TiTaRhAu (P4mm) by DFT (r2SCAN) => Ta–Rh nearest-neighbor distance 2.63 angstrom, Ti–Au nearest-neighbor distance 2.70 angstrom
HfRh7As2 (I4/mmm) by DFT (r2SCAN) => Rh–As nearest-neighbor distance 2.46 angstrom, Hf–Rh nearest-neighbor distance 2.78 angstrom, dNN(Rh–Rh) 2.78 angstrom
Ca2Co12Si7 (P-6) by DFT (r2SCAN) => Co–Si nearest-neighbor distance 2.17 angstrom, Ca–Si nearest-neighbor distance 2.93 angstrom
Sr3In8Ge3 (Immm) by DFT (r2SCAN) => In–Ge nearest-neighbor distance 2.83 angstrom, dNN(In–In) 2.87 angstrom, Sr–Ge nearest-neighbor distance 3.28 angstrom, Sr–In nearest-neighbor distance 3.58 angstrom
Pt3AlSi5 (C2/c) by DFT (r2SCAN) => Pt–Si nearest-neighbor distance 2.48 angstrom, Pt–Al nearest-neighbor distance 2.52 angstrom
RbBiNb2O7 (Pmc21) by DFT (r2SCAN) => Nb–O nearest-neighbor distance 1.76 angstrom, Bi–O nearest-neighbor distance 2.19 angstrom, Rb–O nearest-neighbor distance 2.97 angstrom
AgCuO2 (P63/mmc) by DFT (r2SCAN) => Cu–O nearest-neighbor distance 1.99 angstrom, Ag–O nearest-neighbor distance 2.07 angstrom
K3Zn2PtO6 (C2/m) by DFT (r2SCAN) => Pt–O nearest-neighbor distance 2.02 angstrom, Zn–O nearest-neighbor distance 2.14 angstrom, K–O nearest-neighbor distance 2.61 angstrom
Rb6PaO6 (R-3) by DFT (r2SCAN) => Pa–O nearest-neighbor distance 2.18 angstrom, Rb–O nearest-neighbor distance 2.74 angstrom
CsNbBr3Cl3 (R3m) by r2SCAN+rVV10 => Nb–Cl nearest-neighbor distance 2.37 angstrom, Nb–Br nearest-neighbor distance 2.53 angstrom, Cs–Cl nearest-neighbor distance 3.65 angstrom
C14H10BrN3 (Cc) by r2SCAN+rVV10 => H–N nearest-neighbor distance 1.02 angstrom, C–H nearest-neighbor distance 1.08 angstrom, C–N nearest-neighbor distance 1.16 angstrom, dNN(C–C) 1.38 angstrom, C–Br nearest-neighbor distance 1.90 angstrom
MgRhIn5 (P4/mmm) by DFT (r2SCAN) => Rh–In nearest-neighbor distance 2.75 angstrom, dNN(In–In) 3.06 angstrom, Mg–In nearest-neighbor distance 3.20 angstrom